Computed values

crystal  symmetry  method  result
SiSeS  Ima2, #46  r2SCAN+rVV10  average Bader charge of Si 2.50 e; average Bader charge of Se -1.14 e; average Bader charge of S -1.36 e
SnTiInCl6  C2, #5  r2SCAN+U+rVV10  average Bader charge of In 0.85 e; average Bader charge of Ti 1.91 e; average Bader charge of Sn 1.34 e; average Bader charge of Cl -0.68 e
CuIrHf  Cmcm, #63  DFT (r2SCAN)  average Bader charge of Hf 1.77 e; average Bader charge of Ir -1.70 e; average Bader charge of Cu -0.07 e
C10H15ClN4O2S  P-1, #2  r2SCAN+rVV10  average Bader charge of C 0.39 e; average Bader charge of H 0.23 e; average Bader charge of O -1.18 e; average Bader charge of N -1.07 e; average Bader charge of S 0.03 e; average Bader charge of Cl -0.77 e
NpLaRb2O6  Fm-3m, #225  DFT (r2SCAN)  average Bader charge of Rb 0.85 e; average Bader charge of La 2.18 e; average Bader charge of Np 2.92 e; average Bader charge of O -1.13 e
FeBiSr2O6  Fm-3m, #225  r2SCAN+U  average Bader charge of Sr 1.65 e; average Bader charge of Bi 2.60 e; average Bader charge of Fe 1.97 e; average Bader charge of O -1.31 e
AlGaMg6  Amm2, #38  DFT (r2SCAN)  average Bader charge of Mg 1.18 e; average Bader charge of Ga -2.27 e; average Bader charge of Al -2.61 e
UCaLi2Se4  P2/m, #10  DFT (r2SCAN)  average Bader charge of Li 0.91 e; average Bader charge of Ca 1.48 e; average Bader charge of U 1.98 e; average Bader charge of Se -1.32 e